Calculated properties

DFT-r2SCAN gives CaRuO3 [Pnma] an unscreened plasma frequency of 2.42 eV, a √⟨v_F²⟩ of 2.59 ×10⁵ m/s, a bulk resistivity × electron mean free path of 25.0 ×10⁻¹⁶ Ω m², a ħω_p,min of 2.29 eV, a highest plasma frequency ωp in any direction of 2.57 eV and a resistivity–mean free path product along the best axis of 23.0 ×10⁻¹⁶ Ω m².

r2SCAN+rVV10 gives BaGdAgSe2S [Cmcm] an Ag 4d orbital occupancy per atom of 9.8, a mean energy of the filled silver 4d states measured from the valence band edge of -3.88 eV, a Ba 5p orbital occupancy per atom of 6.0, a mean energy of the filled barium 5p states measured from the valence band edge of -12.66 eV, a Gd 5d orbital occupancy per atom of 1.9 and a Gd 4f orbital occupancy per atom of 7.1.

DFT-r2SCAN gives Zr2TiInC [#123] a main component Vzz of the EFG tensor at C of -0.76 ×10²¹ V/m² and a C quadrupolar asymmetry parameter ηQ of 0.00.

DFT-HSE06 predicts that C9H6FeO8 [#2] has a theoretical Eg^dir of 3.69 eV and a theoretical band gap in the presence of spin-orbit coupling of 3.66 eV.

DFT-r2SCAN gives Nb4Rh [R-3m] a ΔHf of -0.2 eV per atom.

DFT-r2SCAN gives Ga3Sn(BO3)4 [R32] a Sn 5p orbital occupancy per atom of 0.9, a mean energy of the filled tin 5p states measured from the valence band edge of -5.74 eV, a B 2p orbital occupancy per atom of 1.0, a mean energy of the filled boron 2p states measured from the valence band edge of -6.61 eV, an O 2p orbital occupancy per atom of 4.9 and a mean energy of the filled oxygen 2p states measured from the valence band edge of -4.97 eV.

r2SCAN+U predicts that CaLaCrMoO6 [Pc] has a site-projected magnetic moment of Cr of 2.34 μ_B and a site-projected magnetic moment of Mo of -1.04 μ_B.

r2SCAN+rVV10 shifted to the HSE06 gap gives C12H16ClN5O2S [#2] a long-wavelength index of refraction of 1.79, an optical permittivity ε_opt of 3.20, an index of refraction at 589 nm of 1.86, a birefringence Δn at long wavelengths of 0.427, a birefringence at 589 nm of 0.542 and a constringence of 13.

r2SCAN+U+rVV10 predicts that C4H9Li2MoNO9 [C2/m] has a theoretical Eg^dir of 4.14 eV.

DFT-r2SCAN predicts that Ba3AlSn3 [#12] has a Fermi-level DOS including spin-orbit effects of 0.28 per eV per atom.

DFT-r2SCAN gives VMnNi2 [#123] a position of the reflectivity dip of 410 nm and a reflectance at the dip of 60 %.

r2SCAN+rVV10 predicts that C17H16N4 [#7] has an energy separation between the two highest valence bands of 0.03 eV.